First-principles data

We ran r2SCAN on the (001) face of CoIn₃ (space group P4₂/mnm) (In termination above CoIn) and found that its work function φ is 4.37 eV. When the (010) face of Y₄Pd₃Si (space group Pmm2) (Y₂PdSi termination above Y₂Pd₂) is calculated with r2SCAN, the work function φ is 3.36 eV. When the (10-10) surface of Zr5Pb3Sb (space group P63/mcm) (ending in Pb over Zr) is calculated with r2SCAN, the work function φ is 4.33 eV. When the (01-12) face of Ag₃PdF₈ (space group R-3m) (F termination above 2 F) is calculated with r2SCAN, the work function φ is 8.22 eV. When the (10-12) face of Hf₂NbC₃ (space group P-3m1) (Hf₂NbC₃ termination above Hf₂NbC₃) is calculated with r2SCAN, the work function φ is 3.62 eV. We ran r2SCAN on the (110) face of Sc₅In₂Te₂ (space group Cmce) (half a plane of Sc termination above Sc and In) and found that its work function φ is 3.36 eV. We ran r2SCAN on the (110) face of LuBiO₄ (space group C2/c) (O termination above Bi) and found that its work function φ is 5.25 eV. When the (110) face of Ba₄InIr₃O₁₂ (space group C2/m) (Ba termination above O, 2 O, BaO and 2 O) is calculated with r2SCAN, the work function φ is 3.29 eV. When the (0001) face of Hf₆NiSb₂ (space group P-62m) (Hf₃Ni termination above Hf₃Sb₂) is calculated with r2SCAN, the work function φ is 3.51 eV. We ran r2SCAN on the (111) face of HoCu₄Ag (space group F-43m) (Ho termination above Cu) and found that its work function φ is 3.15 eV. We ran r2SCAN on the (111) surface of Cu2ZnO4 (space group Fd-3m) (ending in Zn over 3 O) and found that its work function φ is 6.92 eV. We ran r2SCAN on the (001) face of CuIr₂O₆ (space group P4₂/mnm) (half a plane of CuO₂ termination above IrO₂) and found that its work function φ is 5.59 eV. We ran r2SCAN on the (100) surface of UGeS (space group P4/nmm) (ending in half a plane of UGeS over UGeS) and found that its work function φ is 3.98 eV. We ran r2SCAN on the (103) face of PrNi₂P₂ (space group I4/mmm) (Ni termination above P) and found that its work function φ is 3.68 eV. When the (111) face of MnGaGe (space group P4/nmm) (GaGe termination above 2 Mn) is calculated with r2SCAN, the work function φ is 4.31 eV. When the (20-1) face of W₂As₃ (space group C2/m) (As termination above As) is calculated with r2SCAN, the work function φ is 5.08 eV. When the (110) face of η-manganese(II) nitride (Mn₃N₂ termination above Mn₃N₂) is calculated with r2SCAN, the work function φ is 3.54 eV. We ran r2SCAN on the (10-12) face of silicon carbide (space group P6₃mc) (C termination above Si (out of SiC), C, C, half a plane of Si, Si (out of SiC), SiC (out of SiC₂), C, C, 2 Si, Si (out of SiC), 2 C, C, Si, 2 Si (out of Si₂C) and SiC) and found that its work function φ is 5.04 eV. In experiments on SiC (phase not stated), the work function is 3.5 eV (thermionic emission). When the (11-1) face of YCu₂O₄ (space group C2/c) (O termination above O and 3 Cu) is calculated with r2SCAN, the work function φ is 6.51 eV. We ran r2SCAN on the (101) face of CaNi₂As₂ (space group I4/mmm) (As termination above Ni) and found that its work function φ is 4.68 eV. We ran r2SCAN on the (001) face of Ba₃Sc₂O₇ (space group I4/mmm) (O termination above Ba) and found that its work function φ is 4.18 eV. When the (110) face of alpha-pentatantalum trisilicide (space group I4/mcm) (half a plane of Si termination above 2 Ta) is calculated with r2SCAN, the work function φ is 4.61 eV. When the (011) face of LiEu₂IrO₆ (space group P2₁/c) (O termination above Eu) is calculated with r2SCAN, the work function φ is 4.55 eV. We ran r2SCAN+rVV10 on the (01-1) face of Ti₃Te₅ (space group P-1) (5 Te termination above Ti and 3 Ti) and found that its work function φ is 5.01 eV. When the (001) face of Tb₃Pd₇P₄ (space group C2/m) (Pd termination above Pd and Tb) is calculated with r2SCAN, the work function φ is 3.85 eV. When the (001) surface of Zr4AlC2 (space group Cmcm) (ending in ZrAl over Zr) is calculated with r2SCAN, the work function φ is 3.84 eV. When the (100) face of Y₅Ge₂O₁₂ (space group C2/m) (4 O termination above 2 Y) is calculated with r2SCAN, the work function φ is 6.80 eV. We ran r2SCAN on the (001) face of tetrataenite (FeNi) (Fe termination above Ni) and found that its work function φ is 4.70 eV. We ran r2SCAN on the (101) face of NdRh₃Si₂ (space group Imma) (half a plane of Rh termination above 2 Si) and found that its work function φ is 4.34 eV. When the (210) surface of BaBiO3 (space group Pm-3m) (ending in O (out of BiO2) over BaO) is calculated with r2SCAN, the work function φ is 5.15 eV. When the (110) surface of Sc5Ag4Zn (space group P4/mmm) (ending in Sc5Ag4Zn over Sc5Ag4Zn) is calculated with r2SCAN, the work function φ is 3.71 eV. We ran r2SCAN on the (10-11) face of HfRh₄Al₃ (space group R-3m) (Rh termination above Al) and found that its work function φ is 4.23 eV.